formula, system, method, remark, result
acetylacetone (enol) adsorbed on amorphous Al2O3 with 7.2 OH per nm², "non-dissociative adsorption, θ = 0.90 nm⁻²", RPA+rSE@PBEsol//r2SCAN+rVV10, "not checked against measurements; one small patch, and a learned potential made the glass; the surface is metastable, as it has a lower form", "E_slab+ads − E_slab − E_ads,free -1.39 eV"
amorphous indium zinc oxide with an atomic In:Zn ratio of 1:1, "In atom (neighbours O at 2.15, 2.19, 2.20, 2.21, 2.21 and 2.29 Å; nearest metal Zn at 2.98 Å; 5.6 Å from the defect) at an O vacancy (charge +1; the missing O was bonded to 2 In and 1 Zn; nearest metals In at 2.0 Å, Zn at 2.1 Å, In at 2.3 Å, In at 3.1 Å and Zn at 3.8 Å)", r2SCAN meta-GGA, not checked against measurements; a learned potential made the glass; it may ionize in a larger cell; this method's Ga and In couplings were 30 to 70% too small in two measured radicals; the isotropic part lacks core polarization; this form is never the stable one in HSE06, A_iso(¹¹⁵In) 64.8 MHz; principal ¹¹⁵In hyperfine coupling constant of least magnitude 63.3 MHz; second-strongest principal hyperfine coupling to the indium-115 nucleus 63.5 MHz; principal value of A(¹¹⁵In) with the largest magnitude 67.5 MHz
the reaction Al(CH3)3F* → Al(CH3)3* + F* on Ru(0001), -, harmonic transition-state theory on r2SCAN+rVV10//rev-vdW-DF2, "the same calculation in rev-vdW-DF2 missed its lab check on barriers; a bond is so stretched that an adsorbate may be little more than its pieces; a pose with a barely broken bond is lower; only an estimate, as no saddle converged", log10 of the forward rate constant in s⁻¹ at 200 °C -1.4; log10 of the forward rate constant in s⁻¹ at 300 °C 1.3; log10 of the forward rate constant in s⁻¹ at 400 °C 3.2
4H-carborundum, "substitutional Mn on the Si site, 4H polytype, charge -1, spin 2, on the quasi-cubic site of Si, about Cs symmetry, nucleus: Si with 4 C at 1.87 to 1.91 Å, 3.1 Å from the atom with the most spin, mean of 3 alike", HSE06 hybrid DFT, the isotropic part lacks core polarization, Fermi-contact hyperfine coupling a for silicon-29 -8.90 MHz; ²⁹Si dipolar hyperfine coupling T (A∥ = a_iso + 2T) -0.69 MHz
Ti-site Co at the (011) twin boundary in the C54 phase of TiSi2, "1.13 nm² of boundary area per solute atom, cell axes in order of increasing length a, b, c", DFT (PBEsol), not checked against measurements, "Δ(2γ_int) per solute atom in the Rice-Wang model, solute at its most stable site on either fracture surface (negative = embrittling) -1.67 eV"
fourth transition state in the aqueous cleavage of the Si-O bond of Si(CH2Cl)(OH)2-OSiH3 (a cluster model of a low-k film or a silane's monolayer) by HF with H3O⁺, "3 further explicit waters, etchant at 1 mol/L, its parts already together, associative path; at this point: Si-O breaks", B3LYP-D4/C-PCM, the vibrations don't confirm a saddle, interatomic distance r(Si-O) for the bond to the departing group 2.547 Å; magnitude of the imaginary frequency ν‡ 10 cm^-1
single Br atom on a freestanding h-BN monolayer with one N vacancy, "the relaxed defect's two sides differ, and one is called the upper", rev-vdW-DF2 on r2SCAN+rVV10 geometries, "r2SCAN+rVV10 missed the one such barrier measured; partly strain, at r2SCAN+rVV10's lattice constant", transition-state energy for permeation relative to the free atom 2.68 eV; energy relative to ½ Br2 (at the transition state for passing through) 3.92 eV; energy relative to an adatom on the pristine sheet (at the transition state for passing through) 3.27 eV
aqueous-phase attack of the H2F3⁻ ion that cleaves the Si–N bond of Si(NH2)3-N(SiH3)2 (a cluster representing silicon nitride), "explicit solvation by 3 further H2O, 1 mol dm⁻³ etchant, by an associative mechanism", r2SCAN-D4/SMD//B3LYP-D4, "this method missed its lab check; probably overstates the barrier, as another protonated group would leave first; ωB97M-V's Si-N barriers are far below those from measured etch rates", "activation free energy at 25 °C (largest rise from the reactants or any earlier minimum, on or off the pathway) 82.1 kJ/mol; log10 k (Eyring, per bond, k in s⁻¹, 25 °C, 1 M etchant) -1.6"